Computed values

* RbBa2O6At (R-3): hybrid DFT (HSE06) electron effective mass 0.69 m_e
* Al7P4As2Sb (R3m, #160): DFT (r2SCAN) electron effective mass 0.34 m_e
* ordered Cs0.5K0.5TaO3 (Fm-3m, #225): rMS-RPBEl electron effective mass 0.41 m_e
* AuBS2 (I-42d, #122): hybrid DFT (HSE06) electron effective mass 0.24 m_e
* LiZrPtGa (F-43m): DFT-PBEsol electron effective mass 1.94 m_e
* ordered Zr0.5Hf0.5S1.5Se0.5 (P3m1, #156): SCAN+rVV10 electron effective mass 0.68 m_e
* potassium hexafluorotantalate (KTaF6) (Fm-3m, #225): MS2 (remark: doubtful) electron effective mass 8.10 m_e
* CsNa2As (Fm-3m, #225): AM05 electron effective mass 0.07 m_e